DFT results

Q: What does vdW-DF2 give for Nb3Au2 [I4/mmm, no. 139] ([001] axis strained uniaxially by -3%)?
A: The calculated band gap E_g is 0.0 eV.

Q: What does PBEsol+DMFT give for Pb3Nb2ZrO9 [P-3m1]?
A: The calculated band gap E_g is 0.0 eV.

Q: What does RS-DDH give for C7H11NO5 [P-1] (-2% uniaxial strain along [010])?
A: The calculated band gap E_g is 5.5 eV.

Q: What does GGA-PBEsol give for NbMoRuNi [F-43m, no. 216]?
A: The calculated band gap E_g is 0.0 eV.